Simulation summary

PtHg₄ (space group Im-3m), Mg(Hg), doped with 5% magnesium by r²SCAN => DOS within ~0.4 eV of EF 0.181 states/eV per atom
IrPtCoAl₃ (space group P4mm), (110) surface, 8.1 Å thin film by PBEsol => average distance from each atom to its closest neighbor 2.503 angstrom, film thickness (nucleus to nucleus) 6.377 angstrom, minimum distance between any two atoms 2.371 angstrom